{"formula": "wurtzite ZnO", "case": "substitutional Fe impurity at the Zn site, charge state +1, total spin 5/2, approximate point group C3v", "xc": "DD-PBE0 on HSE06 geometries", "total spin-up minus spin-down population of the Fe atoms [electrons]": 4.20, "total spin-up minus spin-down population of the O atoms [electrons]": 0.74, "total spin-up minus spin-down population of the Zn atoms [electrons]": 0.06}
{"formula": "Si(100)-(2×1), with one H on each dimer atom", "case": "etch step (*Si)2(*SiH)SiH + CF2(g) → (*Si)2SiH-CF2-*SiH (CF2 inserting into the Si-Si dimer bond), 1.18 nm² cell", "xc": "HSE06-D3(BJ)//r²SCAN+rVV10 with a ωB97M-V cluster correction", "remark": "r2SCAN+rVV10 missed its lab check on barriers", "intrinsic activation energy (relative to the adsorbed reactant) [eV]": 0.85, "E_TS − E_separated reactants [eV]": 0.69, "E_b,rev [eV]": 3.05, "overall barrier height, max(E_j − E_i) for state j after state i [eV]": 0.85}
{"formula": "bare Al(111)", "case": "recoil ejection of Al from the surface, kick 50° from the outward normal at a random open azimuth to the Al atom, which has 9 Al-Al bonds to the surface and is outermost, 0.83 nm² cell at 0 K, one trajectory after a recoil of 6.658 eV", "xc": "r²SCAN molecular dynamics", "sphere-integrated magnetic moment on the Al after 81.51 fs [Bohr magnetons]": 0.00, "sphere-integrated magnetic moment on the Al after 98.33 fs [Bohr magnetons]": 0.00, "sphere-integrated magnetic moment on the Al after 119.93 fs [Bohr magnetons]": 0.10, "sphere-integrated magnetic moment on the Al after 143.37 fs [Bohr magnetons]": 0.11}
{"formula": "reduced-density amorphous InGaZnO4 (ρ = 5.24 g cm⁻³)", "case": "Ga atom (with a share of the trapped electrons; neighbours O at 1.87, 1.89 and 1.92 Å; nearest metal Zn at 2.46 Å; 3.07 Å from the defect) at interstitial H (charge -1; as a hydroxyl; nearest metals Zn at 2.7 Å, In at 2.7 Å, Ga at 3.0 Å, Ga at 3.1 Å and In at 3.2 Å)", "xc": "LAK on r²SCAN geometries", "remark": "such values missed their lab check; a learned potential made the glass; metals trap two of the electrons, and in HSE06 such forms are almost never as stable as charge +1; includes a lasting rearrangement of the glass; the sign means little, as η is near 1", "⁷¹Ga quadrupolar coupling constant C_Q [MHz]": 12.5, "electric-field-gradient (EFG) asymmetry η": 0.96}